- plasma-free ALD of ruthenium on (10$\bar{1}$1)-oriented ruthenium (first pulse Ru(C$_6$H$_6$)(chd), second pulse O$_2$), doses: 10 Pa for 2 s then 100 Pa for 10 s, with 5 s purges, chd: 1,3-cyclohexadiene: a mean-field microkinetic model on r2SCAN+rVV10//rev-vdW-DF2 (worse than guessing on published processes) (remark: this model missed its lab check; the model has no sink for the precursor's carbon, so any that stays limits growth; saturation is unsure, as dense layers rebuild the surface; self-limited growth) net areal density of Ru atoms added per cycle at 400 °C 3.1 atoms/nm²